First-principles data

Crystal, Symmetry, Case, Method, Remark, Formation energy from the elements [eV/atom]
BaPbHf₂O₆, P4/mmm, -, vdW-DF-cx, doubtful: it includes the strain energy of another functional's geometry, -3.20
Mg₂PI, R3m, -, rVV10, doubtful: it includes the strain energy of another functional's geometry, -0.78
Ni₂SnBi, P3̄m1, superlattice with 2/2 periodicity, LAK, doubtful: it includes the strain energy of another functional's geometry, 0.12
FeCoB₂, Pbcm, superlattice with 2/2 periodicity, DFT (PBE), not the ground state, -0.36
SnPbCSi, Pm, superlattice with 4/4 periodicity, r²SCAN+D3(BJ), doubtful: it includes the strain energy of another functional's geometry, 0.88
RbLiSe2, P63/mmc, -, DFT (PBEsol), -, -0.72
Zn₂PI, R3m, -, WC, doubtful: it includes the strain energy of another functional's geometry, -0.24
YRhAs, I41md, -, DFT (PBEsol), -, -1.11
HfMoC₂, P3̄m1, -, DFT (PBE), -, -0.12
TaMoW₆, R3̄m, superlattice with 1/1 periodicity, DFT (r2SCAN), -, -0.06
CuAgIn₅Sn, P4mm, superlattice with 2/2 periodicity, PET-MAD-S 1.6 (machine-learned potential), -, 0.05
Mg2TeSe, P4/nmm, 2 + 2 superlattice, SevenNet-l3i5 (machine-learned potential), -, -0.99
Y₂TlInO₂Se₂, Pmm2, superlattice with 1/1 periodicity, DFT (r2SCAN), doubtful: it includes the strain energy of another functional's geometry, -1.80
Cd2SeSO8, C2/m, 2 + 2 superlattice, DFT-LDA, doubtful: it includes the strain energy of another functional's geometry, -1.37
BaPtAs, P63/mmc, -, DFT (PBE), doubtful: it includes the strain energy of another functional's geometry, -0.92
ordered MnSb₀.₅As₀.₅, P6̄m2, superlattice with 3/3 periodicity, MACE-MPA-0 (machine-learned potential), -, -0.16
ordered Mo₀.₅W₀.₅B₂, P3̄m1, superlattice with 4/4 periodicity, DFT (r2SCAN), doubtful: it includes the strain energy of another functional's geometry, -0.38
FeSeS, P2/m, superlattice with 1/1 periodicity, DFT (PBEsol), -, -0.54
InGaSe2, -, sheet, PET-MAD-S 1.6+D3(BJ) (machine-learned potential), -, -0.59
CoNiGeSi, P2₁/m, superlattice with 1/1 periodicity, SCAN, doubtful: it includes the strain energy of another functional's geometry, -0.37
ScInAlN₃, Cm, -, PET-OMat-S (machine-learned potential), -, -1.02
GaAlSe₃, Cc, -, WC, doubtful: it includes the strain energy of another functional's geometry, -0.70
ordered Ga₀.₇₅Al₀.₂₅P₀.₅Sb₀.₅, Cm, -, DFT (r2SCAN), -, -0.32
antiperovskite Li₃OCl, -, -, DFT (r2SCAN), -, -2.03
Zn2SeTe, Pmn21, -, optB88-vdW, -, -0.48
Ba₂ZrPbO₆, P4/mmm, superlattice with 1/1 periodicity, DFT (PBEsol), doubtful: it includes the strain energy of another functional's geometry, -2.58
FeNiB₂, Pmn2₁, -, DFT-LDA, doubtful: it includes the strain energy of another functional's geometry, -0.46
CrPCl, -, 2D slab, vdW-DF-C09, doubtful: it includes the strain energy of another functional's geometry, -0.30
ordered MgSn₀.₅Si₀.₅O₃, R3, -, MACE-MPA-0 (machine-learned potential), -, -2.46
ReMoSSeTe₂, P3m1, superlattice with 1/1 periodicity, rev-vdW-DF2, -, -0.25
Co₄Mn₂TiSb, P4/mmm, superlattice with 1/1 periodicity, PW91, doubtful: it includes the strain energy of another functional's geometry, -0.18
ordered SnTe₀.₂₅Se₀.₂₅S₁.₅, C2, superlattice with 1/1 periodicity, DFT (r2SCAN), -, -0.38